First-principles data

crystal & case & functional & remark & result \\
\hline
wurtzite ZnO doped with 25% Be on the cation sites & (0001) film at +3% biaxial strain, one quasi-random Zn36Be12O48 cell & r2SCAN+rVV10 & the same calculation in HSE06 missed its lab check & calculated band-gap energy (counting any defect levels) 2.07 eV \\
Hf₀.₅Zr₀.₅O₂:Gd (Pca2₁, 6.25% cation-site substitution, 1.56% of O sites vacant for charge balance) & (111) film at 0% biaxial strain, one quasi-random Hf15Zr15Gd2O63 cell, uniform polarization reversal with oxygen crossing the cation planes, through Pbcm & HSE06 on r2SCAN+rVV10 geometries & 4f levels left out & calculated band-gap energy (at the transition state) 4.94 eV \\
polar o-phase Hf₀.₅Zr₀.₅O₂ (Pca2_1) doped with Sc on 6.25% of cation sites, with 1.56% of the O sites vacant for charge compensation and a further 3.12% vacant uncompensated & stress-free, one quasi-random Hf15Zr15Sc2O61 cell & DFT-r2SCAN & not checked against measurements & calculated band-gap energy (counting any defect levels) 1.52 eV \\
wurtzite ZnO doped with Mg (25% of all cation sites), with the dopants restricted to alternating c-planes & stress-free, Zn36Mg12O48 cell & HSE06 on r2SCAN+rVV10 geometries & this method missed its lab check & calculated band-gap energy (counting any defect levels) 3.08 eV \\
rutile TiO₂ with 2 Ti replaced by Dy and 1 oxygen vacancy in a supercell of 8 formula units & lowest arrangement found, stress-free, space group Imm2 & HSE06 on r2SCAN+rVV10 geometries & not checked against measurements; 4f levels left out & calculated band-gap energy 4.18 eV \\
HfO₂ (monoclinic, P21/c) & clamped to the polar phase's (101) plane at -2% biaxial strain, in its own lowest orientation & DFT-PBEsol & not checked against measurements; the monoclinic phase is strongly distorted & calculated band-gap energy 4.49 eV \\
perovskite-structured NaTaO₃ & (001) film at +1% biaxial strain, space group P21/m & HSE06 on r2SCAN+rVV10 geometries & not checked against measurements & calculated band-gap energy 4.10 eV \\
CaTiO₃ perovskite with 2 H_i and 1 V_Ca per 8 f.u. & lowest arrangement found, stress-free, space group P1 & DD-PBE0 on r2SCAN+rVV10 geometries & not checked against measurements & calculated band-gap energy 4.05 eV \\